Computed values

* KYF₄ (I4₁/amd): r2SCAN+rVV10 net moment 0.00 μB per atom